compound  space group  method  remark  formation energy per atom [eV per atom]
Ti8Pt  I4/mmm  SevenNet-0 (machine-learned potential)  doubtful: it relaxed to a cell whose proportions differ from the given one's by over 8%  -0.29